DFT results

Task: estimate the r²SCAN+rVV10 result for perovskite-type CaTiO$_3$ in which neodymium replaces 2 of the calcium atoms and aluminum replaces 2 of the titanium atoms in 8 formula units (1 SQS cell, stress = 0) (remark: not checked against measurements; the perovskite cell's tilts and polarity may come from its cation order).
Answer: relative energy ΔE referenced to 0.75 perovskite CaTiO$_3$ and 0.25 perovskite NdAlO$_3$ 49.0 meV per formula unit